Calculated properties

crystal	symmetry	system	theory	result
MgCuIn$_4$	No. 140	-	r2SCAN+SOC	DOS within ~0.4 eV of E$_F$ 0.288 states/eV per atom
WRu6Al5	Cmmm	-	HSE06	DOS within ~0.4 eV of E$_F$ 0.332 states/eV per atom
Ba2YMoO6	Fm-3m	-	r2SCAN+SOC	DOS within ~0.4 eV of E$_F$ 0.389 states/eV per atom
InAl$_3$B$_4$As$_8$	No. 8	Sb$_\text{As}$ center (site 6 of 8), sublattice concentration 1/24	r2SCAN+SOC	DOS within ~0.4 eV of E$_F$ 0.050 states/eV per atom
ZrGaAl	Pnma	neutral Al-on-Zr antisite, 24-atom cell	PBEsol	DOS within ~0.4 eV of E$_F$ 0.382 states/eV per atom
La$_2$RuPt$_3$P$_4$	No. 115	-	PBEsol	DOS within ~0.4 eV of E$_F$ 0.460 states/eV per atom
AgGa6Sn	P4/mmm	-	AM05	DOS within ~0.4 eV of E$_F$ 0.398 states/eV per atom
Hf$_3$Ru$_4$Fe	No. 123	-	PBEsol	DOS within ~0.4 eV of E$_F$ 0.460 states/eV per atom; spin polarisation near the Fermi level 4.43 %; largest local magnetic moment (spin contribution) 3.168 μB
MgYAu2	Fm-3m	In substituting for Mg, 1 in 8	PBEsol	DOS within ~0.4 eV of E$_F$ 0.501 states/eV per atom
Co$_2$AuSi$_4$	No. 166	-	r2SCAN	DOS within ~0.4 eV of E$_F$ 0.378 states/eV per atom
Mo3IrPt2	P2/m	-	v2-sregTM	DOS within ~0.4 eV of E$_F$ 0.594 states/eV per atom
Zr5Sn3Si	P63/mcm	Ga substituting for Si, 1 in 4	LDA	DOS within ~0.4 eV of E$_F$ 0.618 states/eV per atom